DFT results

Formula & Symmetry & System & Method & Remark & Result \\
\hline
gas-phase dissociation SnMe2Et → SnMe2 + C2H5 & - & - & ωB97M-V//ωB97X-D3(BJ) & not checked against measurements & bond dissociation energy (BDE) at 0 K 1.47 eV \\
Ru(EtCp)2 adsorbed on bare Cu2O(111) & - & coverage 0.81 per nm², intact & r2SCAN+rVV10 & the surface is metastable, as it has a lower form & shortest bond length between an C atom of the adsorbate and an Cu atom of the surface 2.11 Å; largest C-C bond length change, adsorbed minus free molecule 0.052 Å; largest-magnitude change in Ru-C bond length on adsorption (signed) 0.023 Å \\
tetragonal (P42/nmc) ZrO2 with La on 18.8% of the cation sites and compensating vacancies on 4.69% of the O sites & - & stress-free, one quasi-random Zr26La6O61 cell & HSE06 & not checked against measurements; the tetragonal cell is distorted, and is tetragonal only on average; nearer to cubic than to tetragonal & shortest pseudocubic lattice parameter 5.197 Å; middle pseudocubic lattice parameter 5.207 Å; long-axis lattice parameter of the pseudocubic cell 5.230 Å \\
cubic Al & Fm-3m & bound vacancy–oxygen pair, O next to 3 Al, including the vacancy's formation, O taken from O2 gas & PBEsol on rescaled r2SCAN geometries & not checked against measurements & dissolution energy neglecting zero-point vibrations -2.80 eV; E_sol incl. r2SCAN ZPE -2.76 eV \\
monoclinic InGaZnO4 (indium gallium zinc oxide) & P2/m & V_In, Ga and Zn ordered in rows, charge -2, spin 1/2, on the In site with 6 O at a mean 2.19 Å, about Cs symmetry, nucleus: Ga with 5 O at 1.87 to 2.17 Å, 4.8 Å from the atom with the most spin, mean of 2 alike & HSE06 & the isotropic part lacks core polarization & isotropic hyperfine parameter a(⁶⁹Ga) -2.94 MHz; dipolar hyperfine coupling T(⁶⁹Ga) (A∥ = A_iso + 2T) 0.21 MHz \\
SiBr4 on the bare p(2×2)-reconstructed Si(100) surface with buckled dimers & - & coverage 0.85 per nm², reacted: split into SiBr3 (on Si) and Br (on Si), 1 Br-Si bond opened & HSE06-D3//r2SCAN+rVV10 & the same calculation in r2SCAN+rVV10 missed its lab check; other products may be lower & reactive adsorption energy from the gas (negative if exothermic) -3.23 eV \\
intact O2 molecule in the interstitial space of amorphous In–Ga–Zn oxide (In/Ga/Zn = 2/3/1) & - & at a site beside a void where it rests at charge 0 as a triplet O2 molecule, with O bonded to no metal, and O bonded to Zn at 2.21 Å & HSE06 & a learned potential made the glass; not checked against measurements, and a related check on crystals missed; one site in one model & defect correlation energy U_eff 0.74 eV \\
CCHCHCCHC* → CCHCHC* + CHC* on Si-terminated C54-TiSi2(111) & - & - & rev-vdW-DF2 & this method missed its lab check; the surface itself rearranges & activation energy (E_a) relative to the adsorbed reactant state 1.95 eV \\
gas-phase dissociation InMe3(py)⁻ → InMe2(py) + CH3⁻ & - & py: pyridine & ωB97M-V//ωB97X-D3(BJ) & not checked against measurements & ΔE_diss(0 K) 3.34 eV \\
the gas-phase ion-pair formation e⁻ + GeH(NH2) → GeH⁺ + NH2⁻ + e⁻ & - & - & PBE0-D3(BJ)//ωB97X-D3(BJ) & not checked against measurements & thermochemical threshold at 0 K 10.99 eV \\
gaseous AlMe2Et & - & name: ethyldimethylaluminium & ωB97X-D3(BJ) & - & zero-point vibrational energy (ZPVE) 3.692 eV \\
In-doped wurtzite Al0.67Sc0.33N with In on 16.7% of cation sites & - & stress-free, one quasi-random Al24Sc16In8N48 cell, uniform polarization reversal through the layered hexagonal structure & r2SCAN & not checked against measurements & ΔE_sw (switching barrier) 133.8 meV per formula unit; energy of the polarization-reversed state with respect to the starting state, for a fixed dopant arrangement 2.3 meV per formula unit; P_sp (half the switching charge along c) 109.5 μC cm⁻² \\
neutral Ne atom interacting with a neutral Lu atom in vacuum & - & lowest electronic state found, relative to the separate atoms & scalar-relativistic Hartree-Fock & not checked against measurements & interaction energy at a separation of 2 Å 1.512 eV; interaction energy at a separation of 2.2 Å 0.896 eV; interaction energy at a separation of 2.4 Å 0.603 eV; interaction energy at a separation of 2.6 Å 0.401 eV; interaction energy at a separation of 2.8 Å 0.264 eV; interaction energy at a separation of 3 Å 0.171 eV \\
dissociative attachment process e + ScH3 → H + ScH2⁻ in the gas phase & - & - & CCSD(T)//ωB97X-D3(BJ) & not checked against measurements & thermochemical threshold at 0 K 2.26 eV \\
cubic NbC (niobium carbide) & Fm-3m & hydrogen trapped by the carbon vacancy, H next to 6 Nb, including the vacancy's formation, H taken from H2 gas, removed C referred to the pure element & RPBE on rescaled r2SCAN geometries & not checked against measurements; the defect's cell may have distorted, which slightly raises its energy & dissolution energy neglecting zero-point vibrations 0.14 eV; E_sol incl. r2SCAN ZPE 0.12 eV \\
gaseous InMe(NMe3) & - & name: methyl(trimethylamine)indium & ωB97X-D3(BJ) & - & distance between the central In atom and a coordinating C atom 2.242 Å; r(In-N) 2.630 Å; bond angle ∠(C–In–N) 87 deg \\